First-principles data

When the Σ57 (445)[1-10] symmetric tilt grain boundary in fcc Cu is calculated with r²SCAN (remark: a lower structure may exist; may depend on the cell's size), the radius of the largest interstitial hole, to the nearest nucleus is 1.92 Å.

We ran r²SCAN on the asymmetric 52.2° grain boundary (5 -11 3)/(-5 -9 7) (Σ31) in CsCl-type RhAl (remark: may depend on the cell's size) and found that its radius of the largest interstitial hole, to the nearest nucleus is 2.18 Å.

We ran r²SCAN on the Sigma 25 (430)[001] symmetric tilt CSL boundary in Mo (BCC) and found that its radius of the largest interstitial hole, to the nearest nucleus is 2.03 Å.